{"compound": "AlLa₃S₇Ti", "space_group": "P6₃", "method": "r2SCAN meta-GGA", "average volume per atom [Å³ per atom]": 23.2}
{"compound": "Br₁₂Hf₂SiZr₄", "space_group": "P1̄", "system": "(31̄0)-oriented surface", "method": "r2SCAN+rVV10", "surface energy per unit area [J m⁻²]": 0.27}
{"compound": "ordered Ge₀.₃₁₂₅Si₀.₆₈₇₅", "space_group": "P1", "method": "the study of doping limits (r2SCAN, against HSE06's band edges)", "n-type doping limit below the CBM [eV]": -0.91, "p-type pinning level E_pin − E_VBM [eV]": -1.51, "lower of the n-type and p-type doping limits [eV]": -1.51}
{"compound": "Mn₆O₉Sc₂", "space_group": "P3̄1m", "method": "HSE06 hybrid DFT", "calculated E_g^dir [eV]": 3.77}